When the reaction Mo(NH)(OH)* → Mo(H2O)N* on Mo/N-terminated β-Mo2N(001) is calculated with harmonic transition-state theory on optB88-vdW//rev-vdW-DF2 (remark: the same calculation in rev-vdW-DF2 missed its lab check on barriers), the log10 of the forward rate constant in s⁻¹ at 200 °C is -10.3, the log10 of the forward rate constant in s⁻¹ at 300 °C is -6.1, the log10 of the forward rate constant in s⁻¹ at 400 °C is -3.2 and the log10 of the reverse rate coefficient in s⁻¹ at 300 °C is 6.3.
We ran LAK on r²SCAN geometries on an O atom (bonded to 3 In and 1 Ga; 2.94 Å from the defect) at an O vacancy holding two H (charge 0; as two H on metals; the missing O was bonded to 1 In and 2 Ga; nearest metals Ga at 1.8 Å, In at 2.2 Å, Ga at 2.5 Å, Ga at 2.9 Å and Ga at 3.5 Å) in amorphous InGaO_x (In/Ga = 3/1) (remark: such values missed their lab check; a learned potential made the glass) and found that its ¹⁷O quadrupole coupling C_Q (eQV_zz/h) is 2.56 MHz.
When SiBr₃I adspecies on the Si termination of tetragonal WSi₂(112) is calculated with RPBE//rev-vdW-DF2 (remark: the same calculation in rev-vdW-DF2 missed its lab check; an adsorbate has partly split), the chemisorption or physisorption energy (negative if bound) is 0.14 eV and the formation energy with HBr(g), SiH₄(g), HI(g) and H₂(g) as reference species is -2.41 eV.
We ran rev-vdW-DF2 on an adlayer of C2H4 on Ir(111) (1.03 nm² cell) and found that its Φ(θ = 3.9 nm⁻²) is 4.64 eV, its q_Bader per adsorbate (average, 3.9 nm⁻²) is -0.17 e, its Φ(θ = 4.8 nm⁻²) is 4.45 eV, its q_Bader per adsorbate (average, 4.8 nm⁻²) is -0.17 e, its Φ(θ = 5.8 nm⁻²) is 4.48 eV and its q_Bader per adsorbate (average, 5.8 nm⁻²) is -0.21 e.
We ran RPBE + defect scattering theory on the Ta_Rh defect in Rh (Fm3̄m) and found that its dρ_0/dc (c → 0) is 2.47 μΩ cm per at.%.
We ran ωB97M-V//ωB97X-D3(BJ) on the gas-phase dissociation Sn(OMe)3⁺ → Sn(OMe)2⁺ (rearranged) + OCH3 (remark: not checked against measurements) and found that its fragmentation energy at 0 K is 1.86 eV.
When the (110)//(0001) interphase boundary between BCC W and C40-structured VSi₂ (stacking from bottom to top, 10:4 coincidence cell, strain ≤ 0.5%, close-packed rows rotated by 4° from one crystal to the next) is calculated with DFT (PBEsol) (remark: the same calculation in r2SCAN missed its lab check; an idealized interface), the work of adhesion between lower W and upper VSi₂ is 4.91 J m⁻².
When a C₃≡Si• defect near the nitrided SiO₂/4H-SiC interface on the (0001) and (000-1) faces (0.7 Å into the 4H-SiC from interface 1, the Si face, (0001), of 4H-SiC against nitrided SiO2, total charge +1, reaction: Si-H + H in a bond of the channel → bare Si + H2) is calculated with DFT (r2SCAN) (remark: one path at one site in one model; the bonds that change differ from those named; the same calculation in HSE06 missed its lab check), the energy of the initial state relative to the neutral dangling bond alone, H2 in the gas and a hole at the valence edge of 4H-SiC is -0.74 eV, the energy of the transition state relative to the neutral dangling bond alone, H2 in the gas and a hole at the valence edge of 4H-SiC is -0.14 eV and the energy of the final state relative to the neutral dangling bond alone, H2 in the gas and a hole at the valence edge of 4H-SiC is -1.24 eV.
When monolayer 2H-MoSe₂:V (free-standing), V on the Mo site with an adjacent vacancy of Se is calculated with r²SCAN+rVV10 (remark: a lower bound, as the guest's own compounds aren't counted; not checked against measurements), the neutral dopant formation energy in Mo-rich conditions with bcc V as the dopant reference is 1.76 eV and the neutral dopant formation energy in Se-rich conditions with bcc V as the dopant reference is 0.74 eV.
We ran RPBE//rev-vdW-DF2 on Ti(cyclo[CCHCHCHCH])(N(CH3)2)3 adsorbed on Si-terminated C49-TiSi2(021) (axes a < c < b) (remark: the same calculation in rev-vdW-DF2 missed its lab check) and found that its formation energy ΔEf with respect to solid titanium and gaseous CH₄, NH₃ and H₂ is 12.79 eV.
When an isolated neutral Ni–Cs atom pair (lowest state found, referenced to the free atoms) is calculated with scalar-relativistic ωB97M-V (remark: not checked against measurements), the pair potential V(r) at r = 1.3 Å is 37.54 eV, the pair potential V(r) at r = 1.4 Å is 23.49 eV, the pair potential V(r) at r = 1.5 Å is 14.46 eV, the pair potential V(r) at r = 1.6 Å is 8.664 eV, the pair potential V(r) at r = 1.8 Å is 2.737 eV and the pair potential V(r) at r = 2 Å is 0.628 eV.
We ran DFT (r2SCAN) on interstitial F in zinc-blende SiGe (F-43m) (an ordered alloy, net spin 0 μB at charge +1 and 1 μB at charge 0) (remark: the same atoms are lower as another defect; one charge is never the lowest (negative U); such values missed their lab check) and found that its Franck–Condon relaxation energy in charge state +1 after a vertical transition from charge state 0 is 0.27 eV, its Huang–Rhys factor in charge state +1, starting from the geometry of charge state 0 is 16, its 1D effective phonon energy ħΩ, charge +1, +1/0 CCD is 17 meV, its 1D effective phonon energy ħΩ, charge 0, +1/0 CCD is 14 meV and its 0 K emission peak width (FWHM) for capture of a VBM hole by the 0 charge state is 0.15 eV.